r2SCAN+rVV10 gives the reaction AlHMe2 → AlC2H6* + H* (AlHMe2 = hydridodimethylaluminium) on amorphous SiO2 with 4.1 OH per nm² (1.45 nm² cell) (remark: one patch of a glass that a learned potential made; the slab has a lower form) a Bader charge on the reacting O atom in the transition state of -1.71 e, a Bader charge on the reacting Si atom in the transition state of 3.33 e, a Bader charge on the reacting Al atom in the transition state of 2.35 e and a Bader charge on the reacting H atom in the transition state of -0.76 e.